First-principles data

Calculations on an O atom (bonded to 1 In, 2 Ga and 1 Zn at 1.90 to 2.36 Å) in amorphous InGaZnO4 of low density (5.53 g/cm³) (defect-free, quenched sample 8) with HSE06 on r2SCAN geometries (remark: such values missed their lab check; a learned potential made the glass) yield a ¹⁷O C_Q of -2.51 MHz.